Computed values

When HfNb2VC4 in R3m is calculated with r²SCAN, the average DOS within approximately ±0.2 eV of the Fermi level is 0.398 states/eV per atom.

We ran CHGNet 0.3.0 (machine-learned potential) on ordered Mg0.75Cd0.25(10-11) in P6_3/mmc (film thickness 3.7 Å) and found that its γ_surf is 0.46 J/m2.

We ran PBEsol on Ge-site As (next to 3 Ge and 1 Si) in ordered Si0.5Ge0.5 in Cm (16.7% arsenic-substituted, -1% equibiaxial strain in (10-10) ∥ cubic {211}) and found that its cell parameter a is 6.879 Å, its b-axis length is 3.892 Å, its unit-cell parameter c is 9.521 Å, its mean dopant-site bond length (CN = 4) is 2.436 Å and its ΔV_atom/V_atom is 0.813 %.

We ran PBEsol on the (001) facet of FeB (iron monoboride) in Cmcm (film thickness 8.9 Å) and found that its net magnetization is 0.65 Bohr magnetons per atom.

We ran revPBE+D3(BJ) on a neutral Al vacancy (next to 1 Al and 3 Se) in a sheet of Al2SeS (36-atom cell) (remark: doubtful) and found that its WF is 5.52 eV.

We ran r2SCAN+D3(BJ) on a sheet of Bi2TeSSe (remark: doubtful) and found that its CBM depth below vacuum is 4.92 eV.

When a thin (100)-oriented layer of CoAl6 (t_film ≈ 9 Å, surface ∥ parent {310}_cubic) is calculated with r2SCAN+rVV10, the average DOS within approximately ±0.2 eV of the Fermi level is 0.401 states/eV per atom.

We ran r²SCAN on NiFeSb in R3m and found that its cell parameter a is 4.085 Å and its unit-cell parameter c is 10.25 Å.

When ordered Zn0.5Hg0.5S0.5Te0.5 in P3m1 is calculated with HSE06, the computed VBM–CBM gap is 0.51 eV.

We ran PBEsol on Ba2ZrTaO6 in Fm-3m and found that its bulk modulus is 177 GPa.

We ran MACE-MPA-0 (machine-learned potential) on anti-Ruddlesden-Popper Sr4Sb2O in I4/mmm and found that its elastic constant C44 is 22.06 GPa, its Hill-averaged Poisson ratio is 0.234, its polycrystalline P-wave velocity is 4.049 km s⁻¹, its speed of sound (shear waves, polycrystal) is 2.386 km s⁻¹ and its elastic Debye temperature θ_D is 250.7 K.

We ran SCAN on ScInO3(11-20) in R3c (film thickness 8.0 Å) (remark: doubtful: it includes the strain energy of another functional's geometry) and found that its γ_surf is 1.52 J/m2.